- ScBrO₂ in R3̄m: r2SCAN meta-GGA volume 15 Å³ per atom